Computed values

| formula | symmetry | case | functional | remark | ¹⁷O isotropic hyperfine coupling constant [MHz] | axial component of the ¹⁷O hyperfine tensor, (A∥ − A_iso)/2 [MHz] | ¹⁷O quadrupolar coupling constant CQ [MHz] | ∫(ρ↑ − ρ↓) dV over the atom's Voronoi cell [electrons] |
|---|---|---|---|---|---|---|---|---|
| HfO2 | Pca21 | W on Hf's site, charge +1, spin 1/2, about C1 symmetry, nucleus: O with 1 W at 2.01 Å and 3 Hf at 2.15 to 2.36 Å, 2.01 Å from the atom with the most spin | PBEsol on HSE06 geometries | the electron may be partly the host's own | 2.00 | -4.03 | -2.57 | 0.029 |